Crystal & Symmetry & System & Theory & Remark & Result \\
\hline
one Li atom on free-standing monolayer 1H-WSe2 with two neighbouring empty Se columns & - & where it lands, in a periodic sheet of 77 atoms & HSE06+rVV10 on r²SCAN+rVV10 geometries & - & E_HOMO − E_vac (atom side) -4.99 eV; LUMO energy relative to the vacuum level on the atom's side -4.08 eV \\
the gas-phase reaction Zr(NMe2)3(OEt) → ZrH(NMe2)3 + MeCHO & - & - & ωB97M-V//PBE0-D3(BJ) & not checked against measurements & ΔH(298 K) of reaction 227.0 kJ/mol; free energy change ΔG for the reaction at 298 K, 1 bar 182 kJ/mol; free energy change ΔG for the reaction at 500 K, 1 bar 148 kJ/mol; free energy change ΔG for the reaction at 700 K, 1 bar 113 kJ/mol \\
MoCp adsorbed on Si-terminated tetragonal MoSi2(112) & - & - & RPBE//rev-vdW-DF2 & the same calculation in rev-vdW-DF2 missed its lab check & formation energy relative to Mo(s), CH4(g) and H2(g) 4.55 eV \\
O vacancy in amorphous In–Zn–O with a cation ratio In:Zn of 1:5 & - & sample mean & HSE06 + transition-state theory with r²SCAN prefactors & a learned potential made the glass; not checked against measurements & activation energy of the defect diffusion coefficient, charge +2, 100–400 °C 1.28 eV \\
tetragonal ZrO2 (zirconium oxide) & P42/nmc, no. 137 & Ca atom occupying a Zr lattice site (Ca_Zr) & r²SCAN with HSE06 band edges & the host's gap may be too narrow; the carriers probably lie mostly on the host's atoms & (0/2-) transition level above the valence band 1.30 eV; (0/2-) transition level below the conduction band 4.41 eV \\
a-InGaZnO (In:Ga:Zn = 5:1:6) & - & O atom (bonded to 3 In and 1 Ga; 2.81 Å from the defect) at an O vacancy holding two H (charge 0; as two H on metals; the missing O was bonded to 1 In and 3 Zn; nearest metals Zn at 1.9 Å, Zn at 1.9 Å, In at 2.1 Å, Zn at 2.2 Å and In at 3.6 Å) & HSE06 on r²SCAN geometries & such values missed their lab check; a learned potential made the glass; the sign means little, as η is near 1 & ¹⁷O quadrupolar coupling constant C_Q 3.20 MHz \\
reaction Ni(Me-amd)2* → Ni(Me-amd)* + Me-amd* on Ni-terminated δ-Ni2Si(100) (axes b < a < c) precovered with 6.4 CH3 per nm² & - & 1.57 nm² cell, Me-amd: N,N'-dimethylacetamidinate & harmonic transition-state theory on RPBE//rev-vdW-DF2 & the surface itself rearranges; the layer rearranges into a higher form than its reference, and a lower one may exist; the barrier may be too high, as the path starts above the reactants' lowest state; the saddle has no imaginary mode on a rigid slab; DFT didn't follow the whole path; the saddle is mainly another motion than the bond's breaking; may be too fast, as any rise to the separated fragments isn't counted; the reactant is unbound in this method, so this means little & log10(k_f/s⁻¹) at 200 °C 3.0; log10(k_f/s⁻¹) at 300 °C 4.6; log10(k_f/s⁻¹) at 400 °C 5.7 \\
gaseous GaF2 & - & name: gallium difluoride & r²SCAN-D4//ωB97X-D3(BJ) & not checked against measurements & ionization energy without geometry relaxation 10.59 eV; first adiabatic ionization energy 9.39 eV; vertical electron affinity 2.32 eV; adiabatic electron affinity 2.76 eV; vertical electron detachment energy of the anion 3.16 eV \\
zinc blende indium(III) phosphide & F-43m, no. 216 & Sn atom occupying a P lattice site (Sn_P), net charge -1 e & hybrid DFT (HSE06) & - & distance between Sn and its 4 nearest In neighbours 2.68 angstrom; Sn–In bond-stretching stiffness for each of the 4 In atoms closest to Sn 7.9 eV/Å² \\
zinc-blende GaP & F-43m & interstitial H, charge 0, spin 1/2, about C3v symmetry, nucleus: P with 4 Ga at 2.35 to 2.36 Å, 4.52 Å from the atom with the most spin, mean of 6 alike & DD-PBE0 on HSE06 geometries & this charge is never the stable one & local spin population from Voronoi analysis 0.007 electrons \\
N vacancy near the Si3N4/polar-Al0.25Ga0.75N interfaces & - & 2.3 Å into amorphous Si3N4 from interface 2 (N face, (000-1), of Al0.25Ga0.75N), site bonded to 3 Si, E_F at the Al0.25Ga0.75N VBM, relative to N2 molecules & hybrid DFT (HSE06) & one site in one model; the defect moves or rebonds away from this site; a lower state of another sort isn't counted; not converged with the cell's size; not checked against measurements & E_f (q = +2) -2.13 eV \\
an O dangling bond (backed by one Si) near the interface of SiO2 on the polar faces of 4H-SiC & - & 3.3 Å into the amorphous SiO2 from interface 1, the Si face, (0001), of 4H-SiC against SiO2, total charge 0, reaction: O-H + H′2 → O-H′ + HH′ & HSE06 + transition-state theory with a kT/h prefactor & one path at one site in one model; this method missed its lab check & log10 of the ZPE-corrected forward rate constant in s⁻¹ at 125 °C -27.6; log10 of the ZPE-corrected forward rate constant in s⁻¹ at 400 °C -10.8; log10(k_reverse [s⁻¹]) at 125 °C, incl. ZPE -28.4; log10(k_reverse [s⁻¹]) at 400 °C, incl. ZPE -11.3 \\
In-Ga-O in the amorphous phase (In:Ga at. ratio 1:2) & - & In atom (with a share of the trapped electrons; neighbours O at 2.12, 2.17, 2.26 and 2.37 Å; nearest metal In at 2.77 Å; 2.68 Å from the defect) at interstitial H (charge -1; as a hydroxyl; nearest metals Ga at 2.3 Å, Ga at 2.5 Å, In at 2.7 Å, Ga at 2.9 Å and In at 3.1 Å) & HSE06 on r²SCAN geometries & such values missed their lab check, which had only other elements; a learned potential made the glass; metals trap two of the electrons, and in HSE06 such forms are almost never as stable as charge +1 & ¹¹⁵In quadrupole coupling C_Q (eQV_zz/h) 278 MHz; EFG asymmetry parameter η 0.51 \\
4H-carborundum & - & Ti interstitial (Ti_i), 4H polytype, charge +1, spin 3/2, about C3v symmetry, nucleus: C with 4 Si at 1.88 to 1.89 Å, 5.0 Å from the atom with the most spin, mean of 3 alike & DD-PBE0 on HSE06 geometries & - & A_iso(¹³C) 4.94 MHz; dipolar part of the ¹³C hyperfine interaction, (A∥ − A_iso)/2 0.28 MHz; local spin population from Voronoi analysis 0.009 electrons \\
beta-Si3N4 & P63/m & Si on N's site next to a vacancy of N, charge +1, spin 1/2, on the N site with 3 Si at a mean 1.73 Å and the N site with 3 Si at a mean 1.74 Å, about C1 symmetry, nucleus: Si with 4 N at 1.72 to 1.74 Å, 5.93 Å from the atom with the most spin & r²SCAN on HSE06 geometries & - & local spin population from Voronoi analysis 0.010 electrons \\
Cl-covered Si0.75Ge0.25(001)-2×1, coherently strained to Si (−1.0% in-plane strain) & - & reaction SiH4(g) + Cl* → H* + SiH3Cl(g) (exchange with a surface group; the two bonds swap partners) at a surface Si atom, periodic surface cell, 2.36 nm² & transition-state theory on rev-vdW-DF2//r²SCAN+rVV10 & not checked against measurements; one random arrangement of the alloy & log10 of the rate in s⁻¹ per unoccupied site for gas-phase reactant at 1 Torr crossing the barrier at 400 °C -7.7; log10 of the rate in s⁻¹ per unoccupied site for gas-phase reactant at 1 Torr crossing the barrier at 600 °C -5.2; log10 of the rate in s⁻¹ per unoccupied site for gas-phase reactant at 1 Torr crossing the barrier at 800 °C -3.6; log10 of the rate in s⁻¹ per unoccupied site for gas-phase reactant at 1 Torr crossing the barrier at 1000 °C -2.5 \\